formula; symmetry; case; theory; remark; result
Mg4Pd5Cu; P4/mmm; (101) surface, 12.3 Å film; optB88-vdW; -; density of states within about 0.2 eV of the Fermi level 0.314 states/eV per atom
(010)-oriented CeRuSn surface; C2/m, #12; 9.5 Å film; r²SCAN+rVV10; -; density of states within about 0.2 eV of the Fermi level 0.915 states/eV per atom
Ba2Ir3O8; C2/m, #12; -; GGA-PBEsol; -; lowest optical phonon at the zone centre (negative if imaginary) 91.55 cm⁻¹
YSc6InN8; P4/mmm, #123; neutral In on the Sc site (In(Sc)) (site 2 of 3), 32-atom cell, from the pure elements; r²SCAN; -; formation energy 4.69 eV
Sr2CaMgCu4P4; C2/m, #12; -; HSE; doubtful: it includes the strain energy of another functional's geometry; formation energy -0.81 eV per atom
HfRh4Zn2Al; P4/mmm, #123; Cd dopant on an Al site (Cd(Al)), 1 in 4; GGA-PBEsol; -; substitution energy 2.24 eV
Sr2TaO4; I4/mmm, #139; neutral vacancy on the O sublattice (V(O)) (next to 2 Ta), 35-atom cell, from the pure elements; MACE-MPA-0 (machine-learned potential); -; formation energy 4.74 eV
Cd6Te5Se; Cm, #8; -; PET-OMat-S (machine-learned potential); -; bulk modulus 36 GPa
(110)-oriented RuPdP surface; F-43m, #216; 3.9 Å film; optB88-vdW; -; work function 4.98 eV
Ca2Ir3PtSi4; C222, #21; Ga dopant on a Si site (Ga(Si)) (site 2 of 3), 1 in 12; HSE; -; substitution energy 0.45 eV
Ga6Al2N5P3; Cm, #8; neutral interstitial Cu atom (Cu(i)), 32-atom cell, from the pure elements; PET-OMat-S (machine-learned potential); -; formation energy 2.01 eV
L12 Pt3In; Pm-3m; -; r²SCAN; -; formation energy -0.43 eV per atom